## Ge(TeO3)2 in P21/c, No. 14
r²SCAN+rVV10 results
net magnetic moment: 0.0 μB/atom